Computed values

Formula, Symmetry, Case, Method, Result
Ca3AgO4, Pm-3m, (110) surface, r²SCAN, surface energy 0.99 J/m²
palladium platinum germanide (PdPtGe2), P2_1/m, (0 1 1) face, r²SCAN, adsorption energy of H by r2SCAN -0.258 eV; adsorption energy of CO by r2SCAN -0.75 eV; adsorption energy of H less that of CO by r2SCAN 0.49 eV